compound & case & theory & remark & result \\
\hline
(101) surface of α-cristobalite SiO2 with 4.9 Q³ silanols/nm² & band of the Si-O stretch of OH bonded to Si (mixed with the bend of OH bonded to Si; motion of the slab's own bonds; 5 modes per cell) at the reacting site after the step Ta-O-H* + HfCl4 → Ta-O-HfCl3* + HCl (earlier: TaCl5 binds at O-H and loses Cl as HCl, then H2O replaces the grafted group's Cl with OH, releasing HCl (four times)), 1.6 nm² cell & DFT (PBEsol) & not checked against measurements; the product may have lower forms & per-cell infrared absorption intensity for light polarized normal to the surface 200 km/mol \\
Si(100)-(2×1) surface made up of H–Si–Si–NH2 dimers with all NH2 groups on one side of the row & band of the umbrella of CH3 bonded to C (mixed with the wag of CH2 bonded to C and N; 3 modes per cell) at the reacting site after the step N-H* + Hf(NEtMe)4 → N-Hf(NEtMe)3* + HNEtMe, 1.2 nm² cell & DFT (PBEsol) & not checked against measurements; the product may have lower forms; rough, from few k-points & infrared intensity per cell, sum of the two in-plane polarizations 90 km/mol \\
bare (0001) facet of β-phase Si3N4 & band of the C-C stretch of CH3 bonded to C (mixed with the N-C stretch of CH2 bonded to C and N; the 3rd highest in wavenumber of 3 such; one mode per cell) at the reacting site after the step Hf(NEtMe)4 → Hf(NEtMe)3* + NEtMe*, 1.5 nm² cell & r2SCAN+rVV10 & not checked against measurements; the product may have lower forms & per-cell infrared absorption intensity for light polarized normal to the surface 11 km/mol \\